With r2SCAN+U, we obtain for Mn₄BaO₅ (Immm, no. 71) a volume per atom of 12.8 A^3/atom.
Calculations on SnLi₄S₄ (C2, no. 5) with PBEsol yield a calculated bandgap of 2.49 eV. As measured, SnLi4S4 (orthorhombic, Pnma) has a band gap of 3.54 eV.
Calculations on AuTlS₂ (P4/mbm, no. 127) with r2SCAN yield a volume per atom of 25.2 A^3/atom.
Calculations on WCl₄ (C2/m, no. 12) with r2SCAN+rVV10 yield a net magnetization of 0.00 μ_B/atom.